DFT results

r²SCAN+rVV10//rev-vdW-DF2 run on O3 adsorbed on Ru(0001) precovered with 0.6 cymene per nm², 1.59 nm² cell, cymene: p-cymene (remark: the same calculation in rev-vdW-DF2 missed its lab check on clean surfaces; includes a transfer of charge that depends on the cell, and is probably overstated; an adsorbed state may be short-lived; only a state on top of the layer, and a chemisorbed one may have been missed; it may split as it lands) finished: adsorption energy (negative values indicate binding) = -0.80 eV
r²SCAN+rVV10 run on atomic nitrogen on the bare silicon (100) surface with p(2×2) tilted dimers, coverage of 0.85 nm⁻² (remark: this method missed its lab check) finished: E_ads (negative for stable adsorption) = -5.27 eV, adsorption energy relative to ½ N2 = -0.47 eV
RPBE-D3//r²SCAN+rVV10 run on adsorbed ZrCl4 on alpha-cristobalite SiO2(101), 4.9 single SiOH/nm², molecular adsorption, coverage 0.61 nm⁻² (remark: the same calculation in r2SCAN+rVV10 missed its lab check) finished: E_ads (negative for stable adsorption) = -0.64 eV
RPA@PBEsol//r²SCAN+rVV10 run on SiMe3(NMe2) adsorbed on Mo(110), with half a layer of O in threefold hollows (2×1), molecular adsorption, coverage 0.89 nm⁻² (remark: not checked against measurements) finished: E_ads (negative for stable adsorption) = -0.66 eV
RPBE-D3//r²SCAN+rVV10 run on atomic H adsorbed on bare Si0.5Ge0.5(100), with buckled dimers (p(2×2)), coverage of 0.82 nm⁻² (remark: the same calculation in r2SCAN+rVV10 missed its lab check; one random arrangement of the alloy) finished: E_ads (negative for stable adsorption) = -2.75 eV, adsorption energy relative to ½ H2 = -0.47 eV
RPA+rSE@PBEsol//r²SCAN+rVV10 run on adsorbed AlCl3 on a hydroxylated monoclinic HfO2(-111) slab with 2.3 terminal OH, 2.3 bridging OH and 2.3 H2O per square nanometre, molecular adsorption, coverage 0.76 nm⁻² (remark: not checked against measurements; counts from the monomer, though the vapour can be largely dimers; a bond of the surface opens) finished: E_ads (negative for stable adsorption) = -2.81 eV
optB88-vdW//rev-vdW-DF2 run on CH3NC(CH3)NCH2 adsorbed on Co/Si-terminated CoSi(100) precovered with 6.8 SiCl per nm², 1.17 nm² cell (remark: the same calculation in rev-vdW-DF2 missed its lab check on clean surfaces; the layer rearranges into a higher form than its reference, and a lower one may exist; an adsorbed state may be short-lived; the layer has a lower arrangement that the search missed) finished: adsorption energy (negative values indicate binding) = -2.00 eV, change in adsorption energy relative to the clean surface (positive = weaker binding) = 1.13 eV
r²SCAN+rVV10 run on NMe3 adsorbed on bare Ir(111), molecular adsorption, coverage 0.98 nm⁻² (remark: this method missed its lab check) finished: E_ads (negative for stable adsorption) = -1.63 eV
RPBE//rev-vdW-DF2 run on cyclo[CH2CH2CH2CH2CH2] surface species on rhodium (211) (remark: the same calculation in rev-vdW-DF2 missed its lab check) finished: adsorption energy (negative values indicate binding) = 0.26 eV, ΔE_form (ref. CH4(g) and H2(g)) = 4.36 eV
RPBE-D3//r²SCAN+rVV10 run on atomic H adsorbed on β-Si3N4(0001) with 6.0 F and 6.0 NH per nm², coverage of 0.67 nm⁻² (remark: not checked against measurements) finished: E_ads (negative for stable adsorption) = -0.07 eV, adsorption energy relative to ½ H2 = 2.22 eV
RPBE-D3//r²SCAN+rVV10 run on SiH4 adsorbed on a free monolayer of MoS2, coverage 0.72 per nm², intact (remark: not checked against measurements) finished: E_ads (negative for stable adsorption) = -0.22 eV
rev-vdW-DF2 run on WF6 adsorbed on TiN(111), with a full layer of NH in the places of the next N, coverage 1.08 per nm², intact (remark: not checked against measurements; an idealized termination) finished: E_ads (negative for stable adsorption) = -1.00 eV
r²SCAN+rVV10 run on NO adsorbed on amorphous Al2O3 with 7.2 F per nm², molecular adsorption, coverage 0.90 nm⁻² (remark: not checked against measurements; one small patch, and a learned potential made the glass; the surface is metastable, as it has a lower form) finished: E_ads (negative for stable adsorption) = -0.55 eV
RPBE-D3//r²SCAN+rVV10 run on pyridine adsorbed on hydroxylated wurtzite ZnO(0001), with 5.6 bridging OH per nm², molecular adsorption, coverage 0.92 nm⁻² (remark: not checked against measurements; the slab has an unscreened polarization field; a bond of the surface opens) finished: E_ads (negative for stable adsorption) = -0.98 eV
optB88-vdW//rev-vdW-DF2 run on TiCpCl3 adsorbed on Si-terminated C54-TiSi2(111) precovered with 7.3 CH3 per nm², in-plane cell area 1.36 nm² (remark: the same calculation in rev-vdW-DF2 missed its lab check on clean surfaces; the surface itself rearranges; the layer rearranges into a lower form than its reference; may include a further rebuilding of the surface) finished: adsorption energy (negative values indicate binding) = -0.83 eV, change in adsorption energy relative to the clean surface (positive = weaker binding) = -0.12 eV
RPBE-D3//r²SCAN+rVV10 run on atomic Cl adsorbed on bare 4H-SiC(11-20), coverage of 0.93 nm⁻² (remark: the same calculation in r2SCAN+rVV10 missed its lab check) finished: E_ads (negative for stable adsorption) = -3.31 eV, adsorption energy relative to ½ Cl2 = -2.01 eV
HSE06-D3//r²SCAN+rVV10 run on AlMe3 adsorbed on hydroxylated β-Ga2O3(010), with 5.8 terminal OH and 5.8 bridging OH per nm², molecular adsorption, coverage 0.73 nm⁻² (remark: not checked against measurements; counts from the monomer, though the vapour can be largely dimers; at best metastable, as a reacted form is lower in r2SCAN+rVV10) finished: E_ads (negative for stable adsorption) = -1.54 eV
RPBE//rev-vdW-DF2 run on CH2NH on the (110) surface of tungsten (remark: the same calculation in rev-vdW-DF2 missed its lab check) finished: adsorption energy (negative values indicate binding) = -1.95 eV, reaction energy to form it from the gases CH4, NH3 and H2 = 0.51 eV
HSE06-D3//r²SCAN+rVV10 run on SiMe3(NHSiMe3) adsorbed on bare α-MoO3(010), coverage 0.77 per nm², intact (remark: not checked against measurements; the gap nearly closes, so it's sensitive to the cell and method) finished: E_ads (negative for stable adsorption) = -0.56 eV
RPBE//rev-vdW-DF2 run on Al(CH3)3 on the Al-terminated CuAl2(001) slab (θ phase, initial Cu adatom density 21.9 per nm²), in-plane cell area 1.46 nm² (remark: the same calculation in rev-vdW-DF2 missed its lab check on clean surfaces; the surface itself rearranges; the layer rearranges into a lower form than its reference; an adsorbed state may be short-lived; the layer has a lower arrangement that the search missed; the layer is metastable) finished: adsorption energy (negative values indicate binding) = -0.42 eV, change in adsorption energy relative to the clean surface (positive = weaker binding) = -0.21 eV
rev-vdW-DF2//r²SCAN+rVV10 run on NO on an a-InGaZnO4 surface with an OH density of 6.9 nm⁻², molecular adsorption, coverage 0.86 nm⁻² (remark: not checked against measurements; one small patch, and a learned potential made the glass; the surface is metastable, as it has a lower form) finished: E_ads (negative for stable adsorption) = -0.32 eV
rev-vdW-DF2 run on SiI2* on Si-terminated PtSi(011) (setting with b < a < c) (remark: this method missed its lab check) finished: adsorption energy (negative values indicate binding) = -2.32 eV, reaction energy to form it from the gases HI, SiH4 and H2 = -2.41 eV